DFT results

Na₃Bi₂SbTe₆ (C2/m) by AM05 (remark: doubtful) → direction-averaged hole mass m_h (harmonic mean) 0.856 mₑ
PtIn4 (Pm-3m) by r2SCAN → mean atomic volume 27.8 Å3/atom
InGaAlAs₃ (P3m1) by PET-OMat-S (machine-learned potential) → softest optical mode frequency at q = 0 (negative if unstable) 43.87 cm^-1, average lattice thermal conductivity at 300 K 15.74 W m⁻¹ K⁻¹, lattice thermal conductivity κ_⊥ (normal to c) at 300 K 17.42 W m⁻¹ K⁻¹, lattice thermal conductivity in the c direction at 300 K 12.37 W m⁻¹ K⁻¹, orientation-averaged phonon thermal conductivity at 300 K for isotopically pure material 15.82 W m⁻¹ K⁻¹
Zr2TaSn (Cmcm) by r2SCAN (remark: without LO-TO splitting) → highest Γ-point phonon frequency 232 cm^-1
ordered Ga₀.₅Al₀.₅As (R3m) by r2SCAN → softest optical mode frequency at q = 0 (negative if unstable) 56.39 cm^-1
NbAg₃Au (Cm) by PET-OMat-S (machine-learned potential) → ΔH_f 0.17 eV/atom
ZnWO4 (P2/c), +1% uniaxial strain along [010] by LDA → strain-induced change in total energy 0.488 meV per atom, uniaxial stress (tension positive) 1.569 GPa
SnZn3TeSe3 (Pm) by PET-MAD-S 1.6 (machine-learned potential) → softest optical mode frequency at q = 0 (negative if unstable) 44.45 cm^-1